Simulation summary

We ran r2SCAN+rVV10 on monoclinic Cs2Be3TeS3 in Cc, monoclinic and found that its magnetic moment is 0.00 μB per atom.

We ran r2SCAN on hexagonal KAgBi in P6_3/mmc, hexagonal and found that its formation energy is -0.17 eV per atom.

We ran PBE on orthorhombic NaEuAu2 in Cmcm, orthorhombic and found that its formation energy is -0.56 eV per atom.

We ran r2SCAN+D4 on triclinic NH4PBr4 in P-1, triclinic and found that its volume is 21.0 Å³ per atom.

When alpha-lead(II) fluoride is calculated with HSE06, the calculated band gap is 5.36 eV. Experimentally, PbF2 (cubic, Fm-3m) has a band gap of 5.0 eV.

When LaAsO3 in Pnma is calculated with HSE06, the calculated band gap is 4.23 eV.

We ran PBE on orthorhombic ErRh2Si in Pnma, orthorhombic and found that its volume is 16.6 Å³ per atom.

We ran r2SCAN on hexagonal ScBe3As3 in P6_3/mmc, hexagonal and found that its volume is 16.6 Å³ per atom.